DFT results

Compound	Symmetry	Case	Functional	Remark	Result	measured
indium antimonide (InSb)	Cmcm	-	rVV10	-	density of states within about 0.4 eV of the Fermi energy 0.413 states/eV per atom	-
SnF2	Fm-3m	(111) surface, 10.0 Å film	HSE06@PBE	-	ionization potential (IP) 6.47 eV	-
Sb2STe2	R3m	-	PET-OMAD-S+D3(BJ) (machine-learned potential)	-	stiffness matrix element C44 38.26 GPa; Poisson's ratio from the Hill-averaged bulk and shear moduli 0.321	-
L12 AgPt3	-	-	RPBE	doubtful: it includes the strain energy of another functional's geometry	heat of formation 0.08 eV/atom	-
(100) Al3PAs2 surface	I-4m2	5.9-Å-thick slab	SevenNet-0 (machine-learned potential)	-	γ_surf 0.66 J m⁻²	-
(0001) beta-germanium nitride surface	P6_3/m	6.2-Å-thick slab	PBE	-	ionization potential (IP) 6.21 eV	-
(001) Rb2CaH4 surface	I4/mmm	21.9-Å-thick slab	LDA	doubtful: it includes the strain energy of another functional's geometry	γ_surf 0.19 J m⁻²	-
(100) HfNiSi2 surface	Pmn2_1	7.7-Å-thick slab	PBE	-	density of states within about 0.2 eV of the Fermi energy 0.376 states/eV per atom	-
(10-10) NiAs-type palladium antimonide surface	-	10.5-Å-thick slab	revPBE	-	calculated E_gap 0.00 eV	bulk PdSb (B8_1, P63/mmc): band gap = 0 eV (a metal, no gap)
ordered Ge0.2Si0.8	C2/m	As at the Ge position, on 1 of 6 sublattice sites	PBEsol	-	lattice parameter a 6.708 Å; b lattice parameter 3.867 Å; c-axis lattice parameter 15.90 Å; average nearest-neighbor distance at the 4-coordinate dopant site 2.421 Å; atomic volume change ΔΩ/Ω_0 -0.372 %	-
(001) Ru3Ga4 surface	C2/m	14.3-Å-thick slab	r2SCAN	doubtful: it includes the strain energy of another functional's geometry	γ_surf 1.49 J m⁻²	-
Sn2Ge3	Cm	In substituting for Ge (site 6 of 6), 1 in 18	r2SCAN	doubtful: it includes the strain energy of another functional's geometry	substitution energy 0.38 eV	-